Calculated properties

tetragonal intermetallic RhPd₅ [P4/mmm, No. 123]
functional: r²SCAN
logarithmic derivative of the magnetic moment with respect to volume: 1.08
modulus of hydrostatic compression: 189 GPa